Calculated properties

Formula, Space group, Theory, Result
Mn10N8Ni, "C2/m, #12", DFT-r2SCAN, Bader partial charge averaged over Ni sites 0.57 e; Bader partial charge averaged over Mn sites 1.19 e; Bader partial charge averaged over N sites -1.56 e
Ca3YPd8, R3m, DFT-r2SCAN, Bader partial charge averaged over Ca sites 1.36 e; Bader partial charge averaged over Y sites 1.73 e; Bader partial charge averaged over Pd sites -0.73 e